| Crystal | Space group | Case | Functional | Remark | Result |
|---|---|---|---|---|---|
| TiNbCN | C2/m, monoclinic | (001) facet, 15.5 Å thin film | r2SCAN+rVV10 | - | density of states within about 0.2 eV of the Fermi energy 0.370 states/eV per atom |
| TaNb4Ti2C7 | R-3m, rhombohedral | - | PBEsol | - | formation energy per atom -0.73 eV atom⁻¹ |
| Sr4Ni2AgAuAl8 | Cm, monoclinic | - | MACE-MPA-0 (machine-learned potential) | - | average volume per atom 22.2 Å3/atom |
| SrAl2P2 | P63/mmc, hexagonal | neutral phosphorus monovacancy, 40 atoms per supercell | MVS | doubtful: the moment doesn't fit the electron count, so bands are partly filled on this k-mesh | total spin magnetic moment of the cell 0.556 μ_B; maximum site-projected spin moment 0.025 μ_B |
| Y5SbSe4 | C2/m, monoclinic | substitutional chlorine on the selenium site (site 2 of 2), 1 in every 20 substituted | r2SCAN | - | lattice parameter a 7.187 Å; cell parameter along the b axis 20.61 Å; c-axis length 4.149 Å; average distance from the dopant site to its 6 nearest neighbors 3.083 Å; volume change per atom 0.060 % |
| Ti4NiGe3 | I4/mcm, tetragonal | (100) facet, 9.7 Å thin film | PET-OMat-S (machine-learned potential) | - | surface energy σ 1.87 J m-2 |
| MgTi2Rh3 | P4/mmm, tetragonal | - | vdW-DF-cx | - | density of states within about 0.4 eV of the Fermi energy 0.782 states/eV per atom |
| NiAuAgIn2 | P3m1 | neutral In vacancy (next to 3 Ag, 3 Au, 3 In and 2 Ni), 30-atom cell, from the pure elements | r2SCAN+SOC | doubtful: it includes the strain energy of another functional's geometry | E_form 1.21 eV |
| Pd5Au2Te | I4/mmm, tetragonal | - | PBEsol | - | average volume per atom 15.9 Å3/atom |
| Pd2CuAl3 | P-3m1, trigonal | neutral aluminum monovacancy (14-fold site), 36-atom simulation cell, with respect to the elemental phases | PBEsol | doubtful | E_form 1.45 eV |
| Pd3Au3Cu2 | Immm | (100) surface, 5.9 Å film | HSE12 | - | electron work function 4.93 eV |
| L12 Fe3Pt | Pm-3m | (311) surface, 6.6 Å film | N12 | - | electron work function 4.23 eV |
| CsLiTeBr4Cl2 | C2 | - | AM05 | - | electron effective mass 1.67 m_0 |
| Al5As3Se3 | Pm, monoclinic | neutral arsenic monovacancy (site 2 of 2), 33 atoms per supercell | r2SCAN+rVV10 | - | total spin magnetic moment of the cell 1 μ_B; maximum site-projected spin moment 0.092 μ_B |
| MgFe6Ge4 | R-3m | (0001) surface, 19.5 Å film | r2SCAN | - | electron work function 4.87 eV |
| SrBi2O6 | P-31m | S substituting for O, 1 in 18 | PBEsol | - | substitutional energy 1.97 eV |